At the DFT-r2SCAN level, a neutral Br vacancy defect in a sheet of Cu2SnBr6 (36 atoms per supercell, pure elements as reference) shows a formation energy of 1.62 eV.
At the DFT (LDA) level, SrTa2O6 in P-31m (remark: doubtful: it includes the strain energy of another functional's geometry) shows a formation energy of -3.35 eV/atom.
According to DFT-HSE06, a substitutional Ga impurity at the Ti site in cubic Ba2SnTiO6 in Fm-3m (1 out of 4) (remark: doubtful: it includes the strain energy of another functional's geometry) has a substitution energy of 7.23 eV.
According to MACE-MPA-0 (machine-learned potential), the (1 0 0) facet of monoclinic Ge2Si in P2_1 (11.7 Å layer with hydrogen surface passivation) has a surface energy relative to the bulk and H2 molecules of 0.138 J/m².
According to DFT-HSE06, a neutral N vacancy defect in cubic Ca6Mg2N in Fm-3m (36 atoms per supercell, pure elements as reference) (remark: doubtful: it includes the strain energy of another functional's geometry) has a formation energy of 2.59 eV.
According to HISS, the (11-20) facet of rhombohedral KNCO in R3m (10.4-Å-thick slab) has a calculated smallest direct gap of 6.192 eV.
According to rev-vdW-DF2, a thin (100)-oriented layer of ordered W0.5Mo0.5 (≈8 Å thick, Mo → Nb substitution at the outermost Mo sites) has a density of states within about 0.2 eV of the Fermi level of 0.866 states/eV per atom.
According to DFT-HSE06, the (1 0 0) facet of tetragonal SrAl2Te4 in I422 (8.2-Å-thick slab) has an electron affinity of 3.29 eV.
According to DFT-HSE06, the (10-10) facet of beta-Nb2C (6.2-Å-thick slab) has a work function of 3.49 eV.
According to DFT-r2SCAN, a substitutional As impurity at the S site (next to 2 Hg, 1 Mg and 1 Zn) in monoclinic ordered Mg0.4Hg0.4Zn0.2S in Cm (1 out of 15) has a lattice constant a of 13.43 Å, a lattice constant b of 3.996 Å, a lattice constant c of 9.945 Å, a mean distance from the doped site to its 4 nearest neighbours of 2.521 Å and a change in volume per atom of 0.834 %.
According to DFT-r2SCAN, a substitutional Ni impurity at the Al site (site 3 of 3) in orthorhombic FeAl6 in Cmcm (1 out of 24) has a substitution energy of -0.19 eV.
According to MS-PBEl, a substitutional Al impurity at the Si site (site 2 of 4) in triclinic RuSi4P4 in P1 (1 out of 16) (remark: doubtful: it includes the strain energy of another functional's geometry) has a substitution energy of 0.76 eV.